Calculated properties

tantalum nitride (P6̄2m), La replacing Ta, the lowest of the inequivalent sites, rich limits set by the pure elements or spontaneous vacancies, ignoring other compounds by r²SCAN (remark: not checked against measurements; may not be converged with the cell's size) -> solution energy (Ta-rich, La from bulk La) 1.98 eV, solution energy (N-rich, La from bulk La) -0.72 eV
monoclinic hafnium oxide (P2₁/c), Te replacing O, charge +2, on the O site with 3 Hf at 2.04 to 2.14 Å, atom: Te with 3 O at 2.17 to 2.78 Å and 8 Hf at 2.60 to 3.47 Å, part of the defect by HSE06 ΔSCF on r2SCAN geometries (remark: such values missed their lab check, which had only other elements) -> core-level Te 3d binding-energy shift (relative to Te on O's site at charge 0) 2.61 eV